DFT results

We ran r2SCAN+rVV10 on the reaction Ni* + 2 Cl* + CH4(g) → Ni vacancy + NiCl(CH3)(g) + HCl(g) at a top Ni atom (originally bonded to 5 Cl) on NiCl2(10-14) (surface unit cell of 1.44 nm²) (remark: this method missed its lab check on which materials etch) and found that its ΔE_overall per atom removed is 5.29 eV. When the reaction Al* + 3 F* + 3 SiCl4(g) → Al vacancy + AlCl3(g) + 3 SiFCl3(g) at a top Al atom (originally bonded to 5 F) on α-AlF3(01-12) at its fivefold site (1.92 nm² cell) is calculated with r2SCAN+rVV10 (remark: this method missed its lab check on which materials etch), the ΔE_overall per atom removed is 4.74 eV. We ran HSE06-D3(BJ)//r2SCAN+rVV10 on the reaction Zr* + 4 F* + 2 HCl(g) → Zr vacancy + ZrF2Cl2(g) + 2 HF(g) at a top Zr atom (originally bonded to 6 F) on (100) surface of β-ZrF4 (surface unit cell of 1.54 nm²) (remark: r2SCAN+rVV10 missed its lab check on which materials etch) and found that its ΔE_overall per atom removed is 3.39 eV. When the reaction Mg* + 2 Cl* + CF3COOH(g) → Mg vacancy + MgCl(CF3COO)(g) + HCl(g) at a top Mg atom (originally bonded to 5 Cl) on MgCl2(10-14) (surface unit cell of 1.56 nm²) is calculated with HSE06-D3(BJ)//r2SCAN+rVV10 (remark: r2SCAN+rVV10 missed its lab check on which materials etch), the ΔE_overall per atom removed is 3.29 eV. We ran RPBE//r2SCAN+rVV10 on the reaction Al* + 3 F* + 3 HCl(g) → Al vacancy + AlCl3(g) + 3 HF(g) at a top Al atom (originally bonded to 3 O and 3 F) on fluorinated α-Al2O3 (0001) surface with an F coverage of 15.3 nm⁻² (surface unit cell of 1.37 nm²) (remark: r2SCAN+rVV10 missed its lab check on which materials etch) and found that its ΔE_overall per atom removed is 3.07 eV. We ran rev-vdW-DF2//r2SCAN+rVV10 on the reaction Hf* + 4 F* + Zn(C2H5)2(g) → Hf vacancy + HfF3(C2H5)(g) + ZnF(C2H5)(g) at a top Hf atom (originally bonded to 6 F) on HfF4(100) (surface unit cell of 1.52 nm²) (remark: r2SCAN+rVV10 missed its lab check on which materials etch) and found that its ΔE_overall per atom removed is 3.70 eV. When the reaction In* + 3 F* + HI(g) → In vacancy + InF2I(g) + HF(g) at a top In atom (originally bonded to 6 F) on InF3(01-12) (surface unit cell of 1.17 nm²) is calculated with ωB97M-V//r2SCAN+rVV10 (remark: r2SCAN+rVV10 missed its lab check on which materials etch), the ΔE_overall per atom removed is 3.83 eV. We ran RPBE//r2SCAN+rVV10 on the reaction Ga* + 3 F* + 2 SiI4(g) → Ga vacancy + GaFI2(g) + 2 SiFI3(g) at a top Ga atom (originally bonded to 5 F) on GaF3(01-12) (5-fold-coordinated site) (surface unit cell of 2.01 nm²) (remark: r2SCAN+rVV10 missed its lab check on which materials etch) and found that its ΔE_overall per atom removed is 0.13 eV. We ran rev-vdW-DF2//r2SCAN+rVV10 on the etch reaction LaF3(s) + HI(g) → LaF2I(g) + HF(g) of periodic bulk crystal of LaF3 (space group P-3c1) (remark: only r2SCAN+rVV10 has a lab check's verdict) and found that its ΔE_overall per atom removed is 4.02 eV. We ran ωB97M-V//r2SCAN+rVV10 on the reaction Hf* + 4 F* + 3 HCOOH(g) → Hf vacancy + HfF(HCOO)3(g) + 3 HF(g) at a top Hf atom (originally bonded to already come out onto the surface, 6.3 Å from its site, and has 6 F) on fluorinated monoclinic HfO2(-111), with 18.3 F per nm² (in a rebuilt form of the surface, 1.31 nm² cell) (remark: r2SCAN+rVV10 missed its lab check on which materials etch; the surface has many rebuilt forms, and lower ones may exist; the surface is metastable, as it has a lower form) and found that its ΔE_overall per atom removed is 3.24 eV. We ran rev-vdW-DF2//r2SCAN+rVV10 on the reaction Ga* + 3 F* + Zn(C2H5)2(g) → Ga vacancy + GaF2(C2H5)(g) + ZnF(C2H5)(g) at a top Ga atom (originally bonded to 3 F and 2 O) on β-Ga2O3(010) slab with a fluorinated surface holding 11.6 F per nm² (surface unit cell of 1.37 nm²) (remark: r2SCAN+rVV10 missed its lab check on which materials etch; the surface is metastable, as it has a lower form) and found that its ΔE_overall per atom removed is 3.21 eV. When the reaction Hf* + 4 F* + 4 HCl(g) → Hf vacancy + HfCl4(g) + 4 HF(g) at a top Hf atom (originally bonded to 5 F and 1 O) on non-crystalline HfO2 with 6.7 F atoms per square nanometre (surface unit cell of 1.19 nm²) is calculated with rev-vdW-DF2//r2SCAN+rVV10 (remark: r2SCAN+rVV10 missed its lab check on which materials etch; one patch of a glass that a learned potential made; the surface is metastable, as it has a lower form), the ΔE_overall per atom removed is 4.24 eV. When the reaction Sn* + 4 F* + 4 Hhfac(g) → Sn vacancy + Sn(hfac)4(g) + 4 HF(g) at a top Sn atom (originally bonded to 5 O and 1 F) on fluorinated rutile SnO2(110), with 9.3 F per nm² (1.29 nm² cell) is calculated with HSE06-D3(BJ)//r2SCAN+rVV10 (remark: r2SCAN+rVV10 missed its lab check on which materials etch; sensitive to the slab's thickness; the last uptake includes an O atom's return to its site), the ΔE_overall per atom removed is 5.64 eV. When the reaction Sc* + 3 F* + CH3OH(g) → Sc vacancy + ScF2(OCH3)(g) + HF(g) at a top Sc atom (originally bonded to 5 F) on ScF3(100) (5-fold-coordinated site) (surface unit cell of 1.62 nm²) is calculated with ωB97M-V//r2SCAN+rVV10 (remark: r2SCAN+rVV10 missed its lab check on which materials etch; the vacancy's form may be peculiar to r2SCAN+rVV10), the ΔE_overall per atom removed is 5.93 eV. We ran rev-vdW-DF2//r2SCAN+rVV10 on the etch reaction SnF4(s) + H2(g) → SnHF3(g) + HF(g) of bulk SnF4 (space group I4/mmm) (remark: only r2SCAN+rVV10 has a lab check's verdict) and found that its ΔE_overall per atom removed is 1.54 eV. We ran RPBE//r2SCAN+rVV10 on the etch reaction CuCl2(s) + H2(g) → CuHCl(g) + HCl(g) of periodic bulk crystal of CuCl2 (space group C2/m) (remark: only r2SCAN+rVV10 has a lab check's verdict) and found that its ΔE_overall per atom removed is 1.67 eV. We ran RPBE//r2SCAN+rVV10 on the reaction Zn* + 2 F* + 2 THF(g) → Zn vacancy + ZnF2(THF)2(g) at a top Zn atom (originally bonded to 4 F and 1 O) on fluorinated wurtzite ZnO(10-10) with 11.9 F/nm² (surface unit cell of 1.34 nm²) (remark: not checked against measurements; the surface is metastable, as it has a lower form) and found that its ΔE_overall per atom removed is 0.74 eV. We ran rev-vdW-DF2//r2SCAN+rVV10 on the reaction Zn* + 2 Cl* + CO(g) → Zn vacancy + ZnCl2(CO)(g) at a top Zn atom (originally bonded to 4 Cl) on (100) facet of δ-ZnCl2 (surface unit cell of 1.82 nm²) (remark: not checked against measurements) and found that its ΔE_overall per atom removed is 2.09 eV. When the reaction Y* + 3 F* + HCOOH(g) → Y vacancy + YF2(HCOO)(g) + HF(g) at a top Y atom (originally bonded to 3 O and 3 F) on fluorinated (111) surface of cubic bixbyite Y2O3, 3.1 F atoms/nm² (surface unit cell of 1.94 nm²) is calculated with rev-vdW-DF2//r2SCAN+rVV10 (remark: r2SCAN+rVV10 missed its lab check on which materials etch), the ΔE_overall per atom removed is 7.52 eV. When the reaction Co* + 2 CO(g) → Co(CO)2(g) at the added Co atom (originally bonded to 3 Co) on Co(0001) with an adatom (1.31 nm² cell) is calculated with r2SCAN+rVV10 (remark: not checked against measurements), the ΔE_overall per atom removed is 0.22 eV. When the etch reaction Rh(s) + HCOOH(g) → Rh(HCOO)(g) + 0.5 H2(g) of bulk Rh (space group Fm-3m) is calculated with rev-vdW-DF2//r2SCAN+rVV10 (remark: only r2SCAN+rVV10 has a lab check's verdict), the ΔE_overall per atom removed is 4.93 eV. We ran ωB97M-V//r2SCAN+rVV10 on the reaction Zr* + 4 F* + 3 H(Me2amd)(g) → ZrF(Me2amd)3(g) + 3 HF(g) (Me2amd = N,N'-dimethylacetamidinate) at the added Zr atom (originally bonded to 6 F) on β-ZrF4(100) with one added ZrF4 unit (1.54 nm² cell) (remark: r2SCAN+rVV10 missed its lab check on which materials etch) and found that its ΔE_overall per atom removed is 3.34 eV.